Y₃ScCSb₂ in Immm; DFT-r2SCAN; Sc-site Vzz -12.7 ×10²¹ V/m²; asymmetry parameter of the electric field gradient at Sc 0.12; magnitude of the Sc quadrupole coupling constant 67.4 MHz; highest ν_NQR(Sc) 14.4 MHz; C-site Vzz 1.09 ×10²¹ V/m²; asymmetry parameter of the electric field gradient at C 0.09
Rb₂CoBeH₆ in P3̄m1; DFT-r2SCAN; total magnetic moment per atom 0.10 μB per atom
Ni₉Ge₂Si in P4/mmm; DFT-r2SCAN; plasma frequency ωp 1.88 eV; r.m.s. Fermi speed 1.73 ×10⁵ m/s; electrical resistivity times electron MFP 27.9 ×10⁻¹⁶ Ω m²; plasma frequency along the direction where it is lowest 1.70 eV; largest intraband plasma frequency 1.96 eV; resistivity × MFP along the best axis 26.1 ×10⁻¹⁶ Ω m²
MgZnIn in P6₃/mmc; DFT-r2SCAN; R(450 nm) 85 %; R(550 nm) 83 %; R(633 nm) 85 %; R(650 nm) 85 %
CuMnAm₂O₆ in P2₁/c; r²SCAN+U; D(EF) 0.24 per eV per atom
V₄P₂N in Pbam; DFT-r2SCAN; interband ε2 at 3 eV 13; interband ε2 at 5 eV 12
Zr₂Nb₃Ge₄ in P2₁/c; DFT-r2SCAN; D(EF) 0.35 per eV per atom
Ca₅Co₂N₆ in C2/c; r²SCAN shifted to the HSE06 gap; index of refraction at 5° to the a-axis for a wavelength of 589 nm 2.69; refractive index nb at 589 nm 3.13; index of refraction at 589 nm almost perpendicular to the ab-plane 3.64